Formula  Space group  Functional  Cell volume per atom [A^3/atom]
intermetallic ScZn2In  P4/mmm  r2SCAN meta-GGA  18.3
intermetallic Y3Zn4Ga4  Immm  r2SCAN meta-GGA  19.3
rubidium lithium platinum bromide RbLiPtBr6  P312  r2SCAN+rVV10  32.4
americium molybdenum oxide AmMoO6  P2_1/c  r2SCAN meta-GGA  17.4
lanthanum cobalt copper germanide La2Co3CuGe4  P-4m2  r2SCAN meta-GGA  17.3
scandium manganese gallium germanide ScMn6GaGe5  P-6m2  r2SCAN meta-GGA  14.3
magnesium zirconium titanium carbide MgZrTi2C  P4/mmm  r2SCAN meta-GGA  16.7
cesium palladium platinum sulfide Cs2PdPt2S4  Fmmm  r2SCAN+rVV10  26.1
intermetallic Pd3Pt7  C2/m  r2SCAN meta-GGA  15.2
lanthanum ruthenium silver carbide La8RuAg2C  P-1  r2SCAN meta-GGA  30.8
intermetallic Ti2MoAu  P4/mmm  r2SCAN meta-GGA  16.2
cobalt bismuth arsenide CoBiAs  P2_1/c  r2SCAN meta-GGA  18.9
Zr4C2AsS  P-6m2  r2SCAN meta-GGA  16.0
Rb2LiYAt6  Fm-3m  r2SCAN+rVV10  44.7
intermetallic ScMn2Al5  I4/mmm  r2SCAN meta-GGA  15.5
intermetallic Sc3ZrIn4  Pmma  r2SCAN meta-GGA  22.2
rubidium thallium beryllium chloride RbTlBeCl4  P2_1/m  r2SCAN+rVV10  26.7
Zr6CuP2  P-62m  r2SCAN meta-GGA  18.9
ordered CuIn0.5Ga1.5  P-4m2  r2SCAN meta-GGA  17.1
intermetallic Mg16IrAl12  Cm  r2SCAN meta-GGA  19.2
Ac3Pa2N5S2  I4/mmm  r2SCAN meta-GGA  20.1
Ti2Pd2InAl  P-6m2  r2SCAN meta-GGA  16.4
cesium rubidium cadmium chloride CsRbCdCl4  I4mm  r2SCAN+rVV10  31.9
intermetallic Sc6AuGa3  P2_1/m  r2SCAN meta-GGA  20.3
intermetallic Mg2Pd3Au2  C2/m  r2SCAN meta-GGA  16.1
MgAu3In5  C2/c  r2SCAN meta-GGA  23.1
Pt2ZrIn  P63/mmc  r2SCAN meta-GGA  18.7
W2MoMn3B4  Amm2  r2SCAN meta-GGA  10.3
silver gold tin antimonide AgAu7Sn2Sb2  I4/mmm  r2SCAN meta-GGA  22.7
intermetallic FeRhPt2  P4/mmm  r2SCAN meta-GGA  14.3
C18H16N2S3  C2/c  r2SCAN+rVV10  10.0
cesium platinum osmium oxide CsPtOsO6  Imma  r2SCAN meta-GGA  14.5